{"compound": "Al2SbAs", "space_group": "P-4m2", "system": "Mo_Al, an ordered alloy", "method": "HSE06", "shortest Mo–As separation, defect charge +1 [Å]": 2.49, "displacement of Mo from the lattice site in charge state +1 [Å]": 0.13, "shortest Mo–As separation, defect charge 0 [Å]": 2.52, "displacement of Mo from the lattice site in charge state 0 [Å]": 0.29}